Calculated properties

| Formula | Space group | Theory | Result |
|---|---|---|---|
| RhSbTe | P2_13 | r2SCAN meta-GGA | bulk over shear modulus 1.56; longitudinal sound speed 4.91 km/s; transverse sound speed 2.89 km/s; mean sound speed 3.20 km/s; Debye temperature 338 K; minimum lattice thermal conductivity 0.75 W/(m K) |
| Ir6In5B2 | P-62m | r2SCAN meta-GGA | width of hyperbolic range 0.00 eV; mean interband ε2 from 800 to 2500 nm 36 |